Computed values

Formula	Symmetry	Functional	Result
MgLaCoAl2	P4/mmm	SevenNet-l3i5 (machine-learned potential)	Hill-averaged shear modulus GH 31.20 GPa; E_Hill 82.39 GPa; single-crystal elastic constant C11 171.3 GPa; single-crystal elastic constant C12 32.34 GPa; single-crystal elastic constant C13 28.59 GPa; single-crystal elastic constant C33 166.6 GPa
AlGa3C2O2	Fmm2, orthorhombic	SevenNet-l3i5 (machine-learned potential)	Hill-averaged shear modulus GH 64.69 GPa; E_Hill 167.6 GPa; maximum zone-centre vibrational frequency of the computational cell 695.9 cm⁻¹; formation energy referenced to the P-4m2 phases of Al2CO and Ga2CO -13.52 meV atom⁻¹; Poisson's ratio (Hill) 0.295; longitudinal sound speed in the polycrystalline material 6.716 km s⁻¹
Sr2TeF2	I4/mmm, tetragonal	PET-MAD-S 1.6 (machine-learned potential)	Hill-averaged shear modulus GH 32.17 GPa; E_Hill 79.89 GPa; single-crystal elastic constant C11 119.4 GPa; single-crystal elastic constant C12 8.62 GPa; single-crystal elastic constant C13 29.32 GPa; single-crystal elastic constant C33 90.71 GPa
TaGeSb	P4/nmm, tetragonal	PET-OMat-S (machine-learned potential)	Hill-averaged shear modulus GH 71.87 GPa; E_Hill 181.3 GPa; single-crystal elastic constant C11 178.5 GPa; single-crystal elastic constant C12 108.6 GPa; single-crystal elastic constant C13 73.50 GPa; single-crystal elastic constant C33 279.1 GPa
ZrRu4Zn2Ge	P4/mmm, tetragonal	PET-OMat-S (machine-learned potential)	Hill-averaged shear modulus GH 81.31 GPa; E_Hill 213.1 GPa; single-crystal elastic constant C11 299.0 GPa; single-crystal elastic constant C12 116.0 GPa; single-crystal elastic constant C13 144.5 GPa; single-crystal elastic constant C33 276.2 GPa
HfZn7	Fm-3m, cubic	PET-OMat-S (machine-learned potential)	Hill-averaged shear modulus GH 22.00 GPa; E_Hill 60.15 GPa; single-crystal elastic constant C11 86.78 GPa; single-crystal elastic constant C12 69.81 GPa; single-crystal elastic constant C44 40.74 GPa; Poisson's ratio (Hill) 0.367
ordered YTe0.75Se1.25	Fmm2, orthorhombic	PET-MAD-S 1.6 (machine-learned potential)	Hill-averaged shear modulus GH 24.82 GPa; E_Hill 66.71 GPa; maximum zone-centre vibrational frequency of the computational cell 186.1 cm⁻¹; Poisson's ratio (Hill) 0.344; longitudinal sound speed in the polycrystalline material 4.098 km s⁻¹; polycrystalline transverse sound velocity 1.998 km s⁻¹
RbBeSb	P-6m2	PET-OMAD-S (machine-learned potential)	Hill-averaged shear modulus GH 24.16 GPa; E_Hill 57.85 GPa; single-crystal elastic constant C11 91.10 GPa; single-crystal elastic constant C12 19.40 GPa; single-crystal elastic constant C13 7.58 GPa; single-crystal elastic constant C33 50.49 GPa